With r2SCAN, we obtain for lithium bismuthate in R3c a crystallographic density D_x of 7.58 g cm⁻³, a signed distance to the hull of all other phases (positive above) of 9 meV/atom and a cohesion energy of 3.81 eV per atom. In experiments on GaS (P63/mmc), the density is 3.8 g/cm³. With r2SCAN+rVV10, we obtain for gallium(II) sulfide in C2/m a crystallographic density D_x of 3.88 g cm⁻³, a signed distance to the hull of all other phases (positive above) of 36 meV/atom and a cohesion energy of 3.79 eV per atom. Calculations on ReSb5O12(SO4)4 in R3 with r2SCAN+rVV10 yield a crystallographic density D_x of 4.93 g cm⁻³, a signed distance to the hull of all other phases (positive above) of 33 meV/atom and a cohesion energy of 4.39 eV per atom. With r2SCAN, we obtain for HfZr3O8 in P-4m2 a crystallographic density D_x of 5.63 g cm⁻³, a signed distance to the hull of all other phases (positive above) of 45 meV/atom and a cohesion energy of 7.56 eV per atom. With PBE0, we obtain for Sr23BeZr4O32 in Cm a crystallographic density D_x of 4.65 g cm⁻³ and a signed distance to the hull of all other phases (positive above) of 39 meV/atom. Calculations on Ti8C7 in Fm-3m with r2SCAN yield a crystallographic density D_x of 4.80 g cm⁻³, a signed distance to the hull of all other phases (positive above) of 29 meV/atom, a cohesion energy of 7.01 eV per atom and a DOS at the Fermi level of 0.11 per eV per atom. Calculations on Ni2IrGa3 in P-3m1 with r2SCAN yield a crystallographic density D_x of 11.30 g cm⁻³, a signed distance to the hull of all other phases (positive above) of 82 meV/atom, a cohesion energy of 4.51 eV per atom and a DOS at the Fermi level of 0.63 per eV per atom. With r2SCAN, we obtain for OsAsP in P2_1/c a crystallographic density D_x of 10.31 g cm⁻³ and a cohesion energy of 5.20 eV per atom.